Simulation summary

DFT-PBEsol gives interstitial Cu at the Σ3 (111)[1-10] symmetric tilt grain boundary in rock-salt TiN (one solute atom per 0.70 nm²) (remark: not checked against measurements) an interstitial segregation energy from bulk TiN at the lowest-energy segregation site (negative if exothermic) of -0.11 eV.